## CaAl2Si2 [P63/mmc]
r2SCAN meta-GGA results
unit cell dimension a: 4.144 Å
unit cell dimension c: 14.20 Å

## BaIr [R-3m], (11-20) surface, 4.4 Å film
DFT-LDA results
remark: doubtful: it includes the strain energy of another functional's geometry
surface energy: 1.04 J m-2

## monoclinic Sb2CrS6 [No. 12], 2D slab, 2 layers
r2SCAN meta-GGA results
net spin moment: 0.26 μB per atom

## stannite Cu2ZnSnSe4, Pd on the Sn site, 1 in 4
r2SCAN meta-GGA results
ΔE_sub: 1.37 eV

## tetragonal ordered FeGe0.5Si0.5(110) [No. 123], 3.9 Å film
DFT (PBEsol) results
surface energy: 1.66 J m-2

## TaIrCoAl [R3m], Ge substituting for Al, 1 in 8
PBEsol+DMFT results
maximum PM-phase persistent d-shell moment: 1.662 μB
max. instantaneous d moment: 1.928 μB

## trigonal Ti2As [No. 157], neutral As vacancy defect (site 2 of 2), 54-atom cell
r2SCAN+D3(BJ) results
average DOS within approximately ±0.4 eV of the Fermi level: 0.769 states/eV per atom

## tetragonal Ti3FeRh2 [No. 123]
HSE06 hybrid DFT results
average DOS within approximately ±0.2 eV of the Fermi level: 0.515 states/eV per atom

## cubic Ca2Sn(111), 8.6 Å film
r2SCAN meta-GGA results
surface energy: 0.49 J m-2

## orthorhombic Ti6CoCu5(010) [No. 35], 19.4 Å film
HSE06 hybrid DFT results
remark: doubtful: it includes the strain energy of another functional's geometry
surface energy: 1.77 J m-2

## rhombohedral HgIn4P4S(11-20) [No. 160], 6.2 Å film
HSE06 hybrid DFT results
electron affinity χ: 4.27 eV

## trigonal Mg2Ti4CN [No. 164], P on the C site, 1 in 4
r2SCAN+rVV10 results
ΔE_sub: 0.82 eV